With r²SCAN+rVV10, we obtain for orthorhombic KNa2AuS2 (No. 58) a distance to the next valence band of 0.00 eV.

Calculations on tetragonal Hf2Al (No. 140) with DFT-r2SCAN yield a unscreened plasma energy of free electrons of 3.72 eV, a least unscreened plasma energy over polarisations of 3.12 eV, a lowest plasmon of 16.91 eV, a sunlight absorbed by an opaque piece of 46 %, a daylight through a 10 nm film of 25 % and a width of hyperbolic range of 0.00 eV.

With DFT-r2SCAN, we obtain for monoclinic Y4AsP2S (No. 10) a resistivity times mean free path along worst axis of 26.3 ×10⁻¹⁶ Ω m².

With r²SCAN+rVV10, we obtain for rhombohedral Pb4SnSe5 (No. 166) an electron density of states mass of 0.34 m_e, an effective density of conduction states at 300 K of 4.9e+18 per cm³, a distance to the next conduction band of 0.97 eV, a hole mass of 0.13 m_e, a hole density of states mass of 0.26 m_e and an effective density of valence states at 300 K of 3.4e+18 per cm³.